Calculated properties

| crystal | system | method | minimum Cl–Ga interatomic distance in charge state +1 [Å] | off-centre displacement of the Cl atom at charge +1 [Å] |
|---|---|---|---|---|
| monoclinic gallium oxide | chlorine-for-oxygen substitution, 4i Wyckoff site, 3 Ga neighbours, mean distance 1.91 Å | DD-RSH-CAM | 2.28 | 0.42 |